Crystal & Functional & Remark & Result \\
\hline
Ge–In$_{0.125}$Al$_{0.875}$P$_{0.625}$Sb$_{0.375}$ heterointerface, pseudomorphic on Ge(110) & HSE06 with spin–orbit coupling & this method failed a lab check: barrier for electrons & barrier height for electrons going from Ge to In$_{0.125}$Al$_{0.875}$P$_{0.625}$Sb$_{0.375}$ -0.173 eV \\
In$_{0.25}$Ga$_{0.75}$As$_{0.5625}$P$_{0.4375}$–In$_{0.3125}$Al$_{0.4375}$Ga$_{0.25}$As$_{0.625}$P$_{0.375}$ heterointerface, pseudomorphic on GaAs(001) & HSE06 with spin–orbit coupling & - & barrier height for electrons going from In$_{0.25}$Ga$_{0.75}$As$_{0.5625}$P$_{0.4375}$ to In$_{0.3125}$Al$_{0.4375}$Ga$_{0.25}$As$_{0.625}$P$_{0.375}$ 0.271 eV; barrier height for holes going from In$_{0.25}$Ga$_{0.75}$As$_{0.5625}$P$_{0.4375}$ to In$_{0.3125}$Al$_{0.4375}$Ga$_{0.25}$As$_{0.625}$P$_{0.375}$ 0.177 eV; calculated energy gap of In$_{0.25}$Ga$_{0.75}$As$_{0.5625}$P$_{0.4375}$ 1.470 eV; calculated energy gap of In$_{0.3125}$Al$_{0.4375}$Ga$_{0.25}$As$_{0.625}$P$_{0.375}$ 1.919 eV \\
Al0.3125Ga0.6875As/AlAs on GaAs(001) & HSE06 with spin–orbit coupling & - & barrier height for electrons going from Al$_{0.3125}$Ga$_{0.6875}$As to AlAs -0.154 eV; barrier height for holes going from Al$_{0.3125}$Ga$_{0.6875}$As to AlAs 0.408 eV; calculated energy gap of Al$_{0.3125}$Ga$_{0.6875}$As 1.718 eV; calculated energy gap of AlAs 1.971 eV \\
Al$_{0.25}$Ga$_{0.75}$As$_{0.75}$P$_{0.25}$–GaAs heterointerface, pseudomorphic on GaAs(001) & HSE06 with spin–orbit coupling & - & barrier height for electrons going from Al$_{0.25}$Ga$_{0.75}$As$_{0.75}$P$_{0.25}$ to GaAs -0.290 eV; barrier height for holes going from Al$_{0.25}$Ga$_{0.75}$As$_{0.75}$P$_{0.25}$ to GaAs -0.213 eV; calculated energy gap of Al$_{0.25}$Ga$_{0.75}$As$_{0.75}$P$_{0.25}$ 1.807 eV; calculated energy gap of GaAs 1.304 eV \\
ZnSe–Cd$_{0.5625}$Zn$_{0.4375}$S heterointerface, pseudomorphic on ZnSe(001) & HSE06 with spin–orbit coupling & - & barrier height for electrons going from ZnSe to Cd0.5625Zn0.4375S -0.453 eV; barrier height for holes going from ZnSe to Cd0.5625Zn0.4375S 0.643 eV; calculated energy gap of ZnSe 2.323 eV; calculated energy gap of Cd0.5625Zn0.4375S 2.514 eV \\
Ga$_{0.8125}$Al$_{0.1875}$As–Al$_{0.875}$Ga$_{0.125}$As$_{0.8125}$Sb$_{0.1875}$ heterointerface, pseudomorphic on GaAs(001) & HSE06 with spin–orbit coupling & - & barrier height for electrons going from Ga0.8125Al0.1875As to Al0.875Ga0.125As0.8125Sb0.1875 -0.069 eV; barrier height for holes going from Ga0.8125Al0.1875As to Al0.875Ga0.125As0.8125Sb0.1875 0.046 eV; calculated energy gap of Ga0.8125Al0.1875As 1.534 eV; calculated energy gap of Al$_{0.875}$Ga$_{0.125}$As$_{0.8125}$Sb$_{0.1875}$ 1.511 eV \\
Pb$_{0.5}$Sr$_{0.5}$SnO$_3$–Pb$_{0.5}$Ba$_{0.5}$ZrO$_3$ heterointerface, pseudomorphic on LaInO$_3$(001) & a dielectric-dependent hybrid with spin–orbit coupling & this method failed a lab check: barrier for electrons & barrier height for electrons going from Pb0.5Sr0.5SnO3 to Pb0.5Ba0.5ZrO3 1.264 eV \\
Na$_{0.5}$K$_{0.5}$SbO$_3$–KNbO$_3$ heterointerface, pseudomorphic on KNbO$_3$(001) & a dielectric-dependent hybrid with spin–orbit coupling & this method failed a lab check: barrier for electrons & barrier height for electrons going from Na0.5K0.5SbO3 to KNbO3 1.397 eV \\
In0.4375Al0.0625Ga0.5As/Al0.6875Ga0.3125As0.5625P0.4375 on GaAs(001) & HSE06 with spin–orbit coupling & - & barrier height for electrons going from In$_{0.4375}$Al$_{0.0625}$Ga$_{0.5}$As to Al$_{0.6875}$Ga$_{0.3125}$As$_{0.5625}$P$_{0.4375}$ 0.324 eV; barrier height for holes going from In$_{0.4375}$Al$_{0.0625}$Ga$_{0.5}$As to Al$_{0.6875}$Ga$_{0.3125}$As$_{0.5625}$P$_{0.4375}$ 0.642 eV; calculated energy gap of In$_{0.4375}$Al$_{0.0625}$Ga$_{0.5}$As 0.922 eV; calculated energy gap of Al$_{0.6875}$Ga$_{0.3125}$As$_{0.5625}$P$_{0.4375}$ 1.888 eV \\
Ga$_{0.625}$In$_{0.375}$As–Al$_{0.375}$Ga$_{0.625}$As$_{0.5625}$Sb$_{0.4375}$ heterointerface, pseudomorphic on InP(001) & HSE06 with spin–orbit coupling & - & barrier height for electrons going from Ga0.625In0.375As to Al0.375Ga0.625As0.5625Sb0.4375 0.746 eV; barrier height for holes going from Ga0.625In0.375As to Al0.375Ga0.625As0.5625Sb0.4375 -0.132 eV; calculated energy gap of Ga0.625In0.375As 0.602 eV; calculated energy gap of Al$_{0.375}$Ga$_{0.625}$As$_{0.5625}$Sb$_{0.4375}$ 1.216 eV \\
Ga$_{0.1875}$In$_{0.8125}$As–AlSb$_{0.5625}$As$_{0.4375}$ heterointerface, pseudomorphic on InP(110) & HSE06 with spin–orbit coupling & - & barrier height for electrons going from Ga0.1875In0.8125As to AlSb0.5625As0.4375 0.879 eV; barrier height for holes going from Ga0.1875In0.8125As to AlSb0.5625As0.4375 0.060 eV; calculated energy gap of Ga0.1875In0.8125As 0.460 eV; calculated energy gap of AlSb0.5625As0.4375 1.399 eV \\
AlN–Ga0.3125Al0.6875N heterointerface, pseudomorphic on Ga0.3125Al0.6875N(0001) & HSE06 with spin–orbit coupling & - & barrier height for electrons going from AlN to Ga0.3125Al0.6875N -0.558 eV; calculated energy gap of AlN 5.461 eV; calculated energy gap of Ga0.3125Al0.6875N 4.749 eV \\
Ga$_{0.125}$Al$_{0.875}$Sb–In$_{0.875}$Ga$_{0.125}$As$_{0.875}$Sb$_{0.125}$ heterointerface, pseudomorphic on InAs(001) & HSE06 with spin–orbit coupling & - & barrier height for electrons going from Ga0.125Al0.875Sb to In0.875Ga0.125As0.875Sb0.125 -1.317 eV; barrier height for holes going from Ga0.125Al0.875Sb to In0.875Ga0.125As0.875Sb0.125 0.136 eV; calculated energy gap of Ga0.125Al0.875Sb 1.358 eV; calculated energy gap of In$_{0.875}$Ga$_{0.125}$As$_{0.875}$Sb$_{0.125}$ 0.177 eV \\
AlSb–In$_{0.25}$Ga$_{0.75}$As$_{0.375}$Sb$_{0.625}$ heterointerface, pseudomorphic on Al$_{0.3125}$Ga$_{0.6875}$Sb(001) & HSE06 with spin–orbit coupling & - & barrier height for electrons going from AlSb to In$_{0.25}$Ga$_{0.75}$As$_{0.375}$Sb$_{0.625}$ -0.900 eV; barrier height for holes going from AlSb to In$_{0.25}$Ga$_{0.75}$As$_{0.375}$Sb$_{0.625}$ -0.355 eV; calculated energy gap of AlSb 1.483 eV; calculated energy gap of In$_{0.25}$Ga$_{0.75}$As$_{0.375}$Sb$_{0.625}$ 0.227 eV \\
Hg$_{0.625}$Zn$_{0.0625}$Cd$_{0.3125}$S–ZnTe$_{0.4375}$Se$_{0.5625}$ heterointerface, pseudomorphic on InP(001) & HSE06 with spin–orbit coupling & - & barrier height for electrons going from Hg0.625Zn0.0625Cd0.3125S to ZnTe0.4375Se0.5625 1.510 eV; barrier height for holes going from Hg0.625Zn0.0625Cd0.3125S to ZnTe0.4375Se0.5625 -0.577 eV; calculated energy gap of Hg$_{0.625}$Zn$_{0.0625}$Cd$_{0.3125}$S 0.953 eV; calculated energy gap of ZnTe0.4375Se0.5625 1.885 eV \\
Ge$_{0.21875}$Si$_{0.78125}$–Ge$_{0.75}$Si$_{0.25}$ heterointerface, pseudomorphic on Si$_{0.5}$Ge$_{0.5}$(110) & HSE06 with spin–orbit coupling & - & barrier height for electrons going from Ge0.21875Si0.78125 to Ge0.75Si0.25 0.273 eV; barrier height for holes going from Ge0.21875Si0.78125 to Ge0.75Si0.25 -0.446 eV; calculated energy gap of Ge0.21875Si0.78125 0.988 eV; calculated energy gap of Ge0.75Si0.25 0.815 eV \\
Ga$_{0.875}$In$_{0.125}$As–InP heterointerface, pseudomorphic on InP(001) & HSE06 with spin–orbit coupling & - & barrier height for electrons going from Ga0.875In0.125As to InP 0.192 eV; barrier height for holes going from Ga0.875In0.125As to InP 0.576 eV; calculated energy gap of Ga0.875In0.125As 0.616 eV; calculated energy gap of InP 1.384 eV \\
Mg0.75Zn0.25S–Zn0.9375Cd0.0625S0.4375Se0.5625 heterointerface, pseudomorphic on Mg0.75Zn0.25S(001) & HSE06 with spin–orbit coupling & - & barrier height for electrons going from Mg0.75Zn0.25S to Zn0.9375Cd0.0625S0.4375Se0.5625 -0.364 eV; barrier height for holes going from Mg0.75Zn0.25S to Zn0.9375Cd0.0625S0.4375Se0.5625 -1.191 eV; calculated energy gap of Mg0.75Zn0.25S 4.131 eV; calculated energy gap of Zn$_{0.9375}$Cd$_{0.0625}$S$_{0.4375}$Se$_{0.5625}$ 2.576 eV \\
BiScO3/SrHf0.5Sn0.5O3 on BaSnO3(001) & a dielectric-dependent hybrid with spin–orbit coupling & this method failed a lab check: barrier for electrons & barrier height for electrons going from BiScO$_3$ to SrHf$_{0.5}$Sn$_{0.5}$O$_3$ 1.881 eV \\
Ge$_{0.40625}$Si$_{0.59375}$–Si heterointerface, pseudomorphic on Ge(001) & HSE06 with spin–orbit coupling & - & barrier height for electrons going from Ge0.40625Si0.59375 to Si -0.341 eV; barrier height for holes going from Ge0.40625Si0.59375 to Si 0.195 eV; calculated energy gap of Ge0.40625Si0.59375 0.614 eV; calculated energy gap of Si 0.469 eV \\
AlSb–Ga$_{0.9375}$In$_{0.0625}$Sb heterointerface, pseudomorphic on GaSb(001) & HSE06 with spin–orbit coupling & - & barrier height for electrons going from AlSb to Ga0.9375In0.0625Sb -0.490 eV; barrier height for holes going from AlSb to Ga0.9375In0.0625Sb -0.467 eV; calculated energy gap of AlSb 1.456 eV; calculated energy gap of Ga0.9375In0.0625Sb 0.499 eV \\
In0.25Al0.375Ga0.375As/In0.3125Ga0.6875As on InP(110) & HSE06 with spin–orbit coupling & - & barrier height for electrons going from In$_{0.25}$Al$_{0.375}$Ga$_{0.375}$As to In$_{0.3125}$Ga$_{0.6875}$As -0.399 eV; barrier height for holes going from In$_{0.25}$Al$_{0.375}$Ga$_{0.375}$As to In$_{0.3125}$Ga$_{0.6875}$As -0.169 eV; calculated energy gap of In$_{0.25}$Al$_{0.375}$Ga$_{0.375}$As 1.105 eV; calculated energy gap of In$_{0.3125}$Ga$_{0.6875}$As 0.537 eV \\
Al$_{0.3125}$Ga$_{0.6875}$As$_{0.5}$Sb$_{0.5}$–Al$_{0.5}$In$_{0.5}$As heterointerface, pseudomorphic on InAs(001) & HSE06 with spin–orbit coupling & - & barrier height for electrons going from Al0.3125Ga0.6875As0.5Sb0.5 to Al0.5In0.5As -0.160 eV; barrier height for holes going from Al0.3125Ga0.6875As0.5Sb0.5 to Al0.5In0.5As 0.438 eV; calculated energy gap of Al$_{0.3125}$Ga$_{0.6875}$As$_{0.5}$Sb$_{0.5}$ 0.749 eV; calculated energy gap of Al0.5In0.5As 1.027 eV \\
Ge/Zn0.125Mg0.875S0.875Se0.125 on Ge(110) & HSE06 with spin–orbit coupling & this method failed a lab check: barrier for electrons & barrier height for electrons going from Ge to Zn$_{0.125}$Mg$_{0.875}$S$_{0.875}$Se$_{0.125}$ 0.364 eV \\
Sn$_{0.125}$Si$_{0.875}$–Si$_{0.28125}$Ge$_{0.65625}$Sn$_{0.0625}$ heterointerface, pseudomorphic on Si$_{0.25}$Ge$_{0.75}$(001) & HSE06 with spin–orbit coupling & - & barrier height for electrons going from Sn0.125Si0.875 to Si0.28125Ge0.65625Sn0.0625 0.393 eV; barrier height for holes going from Sn0.125Si0.875 to Si0.28125Ge0.65625Sn0.0625 -0.353 eV; calculated energy gap of Sn0.125Si0.875 0.768 eV; calculated energy gap of Si$_{0.28125}$Ge$_{0.65625}$Sn$_{0.0625}$ 0.808 eV \\
SrZrO$_3$–KTaO$_3$ heterointerface, pseudomorphic on KTaO$_3$(001) & a dielectric-dependent hybrid with spin–orbit coupling & this method failed a lab check: barrier for electrons & barrier height for electrons going from SrZrO$_3$ to KTaO$_3$ -1.910 eV \\
GaAs–Al$_{0.5625}$Ga$_{0.4375}$As$_{0.3125}$P$_{0.6875}$ heterointerface, pseudomorphic on GaAs(001) & HSE06 with spin–orbit coupling & - & barrier height for electrons going from GaAs to Al$_{0.5625}$Ga$_{0.4375}$As$_{0.3125}$P$_{0.6875}$ 0.011 eV; barrier height for holes going from GaAs to Al$_{0.5625}$Ga$_{0.4375}$As$_{0.3125}$P$_{0.6875}$ 0.515 eV; calculated energy gap of GaAs 1.304 eV; calculated energy gap of Al$_{0.5625}$Ga$_{0.4375}$As$_{0.3125}$P$_{0.6875}$ 1.830 eV \\
β-Ga$_{1.25}$Al$_{0.75}$O$_3$–β-Ga$_{1.75}$In$_{0.25}$O$_3$ heterointerface, pseudomorphic on β-Ga$_2$O$_3$(010) & a dielectric-dependent hybrid with spin–orbit coupling & - & barrier height for electrons going from β-Ga1.25Al0.75O3 to β-Ga1.75In0.25O3 -1.009 eV; calculated energy gap of β-Ga1.25Al0.75O3 5.781 eV; calculated energy gap of β-Ga1.75In0.25O3 4.846 eV \\
Ga$_{0.9375}$In$_{0.0625}$P–Al$_{0.375}$Ga$_{0.625}$As$_{0.25}$P$_{0.75}$ heterointerface, pseudomorphic on AlAs$_{0.125}$P$_{0.875}$(001) & HSE06 with spin–orbit coupling & - & barrier height for electrons going from Ga0.9375In0.0625P to Al0.375Ga0.625As0.25P0.75 -0.119 eV; barrier height for holes going from Ga0.9375In0.0625P to Al0.375Ga0.625As0.25P0.75 0.070 eV; calculated energy gap of Ga0.9375In0.0625P 2.141 eV; calculated energy gap of Al$_{0.375}$Ga$_{0.625}$As$_{0.25}$P$_{0.75}$ 2.092 eV \\
Si0.15625Ge0.84375/Si on Si0.75Ge0.25(001) & HSE06 with spin–orbit coupling & - & barrier height for electrons going from Si$_{0.15625}$Ge$_{0.84375}$ to Si -0.470 eV; barrier height for holes going from Si$_{0.15625}$Ge$_{0.84375}$ to Si 0.758 eV; calculated energy gap of Si$_{0.15625}$Ge$_{0.84375}$ 0.673 eV; calculated energy gap of Si 0.961 eV \\
β-AlGaO$_3$–β-Ga$_{1.25}$Al$_{0.75}$O$_3$ heterointerface, pseudomorphic on β-Al$_{1.25}$Ga$_{0.75}$O$_3$(010) & a dielectric-dependent hybrid with spin–orbit coupling & - & barrier height for electrons going from β-AlGaO3 to β-Ga1.25Al0.75O3 -0.325 eV; calculated energy gap of β-AlGaO$_3$ 6.453 eV; calculated energy gap of β-Ga1.25Al0.75O3 6.104 eV \\
GaAs–Ga$_{0.625}$In$_{0.375}$As heterointerface, pseudomorphic on GaAs(001) & HSE06 with spin–orbit coupling & - & barrier height for electrons going from GaAs to Ga0.625In0.375As -0.329 eV; barrier height for holes going from GaAs to Ga0.625In0.375As -0.152 eV; calculated energy gap of GaAs 1.304 eV; calculated energy gap of Ga0.625In0.375As 0.823 eV \\